Simulation summary

At the transition-state theory on rev-vdW-DF2//r²SCAN+rVV10 (no better than guessing on published processes) level, the initial uptake of HfCl4 after the inhibitor trimethoxy(propyl)silane (100 Pa; a layer with a one-molecule gap in each cell wherever it stays) on bare Pt(111) versus amorphous SiO2 with 4.1 OH per nm² (precursor at 10 Pa) (remark: this method missed its lab check on sticking probabilities; first steps on ideal surfaces, not a film's selectivity; one patch of a glass that a learned potential made; the limits are for a further step that takes 1 s or no time; the slab has a lower form; this approach missed its lab check on selectivity; uptake on Pt(111) is rough) shows a lower limit of log10 of the uptake rate on Pt(111) over that on SiO2 (250 °C) of -2.8, a lower limit of log10 of the uptake rate on Pt(111) over that on SiO2 (350 °C) of -4.3, a upper limit of log10 of the uptake rate on Pt(111) over that on SiO2 (250 °C) of 0.4 and a upper limit of log10 of the uptake rate on Pt(111) over that on SiO2 (350 °C) of 1.0.